monoclinic Ca$_{2}$N$_{2}$S in C2/c, No. 15, at p = 4 GPa
functional: r2SCAN
lattice parameter a: 13.49 Å
lattice constant b: 3.822 Å
cell parameter along the c axis: 6.620 Å
theoretical density: 2.829 g/cm^3
mean distance to the closest neighbouring atom: 1.969 Å
minimum distance from N to its nearest neighbors: 1.239 Å

orthorhombic CdLa$_{2}$Mg$_{4}$Pt in Amm2, No. 38
functional: PBEsol
ΔH$_{f}$: -0.4 eV per atom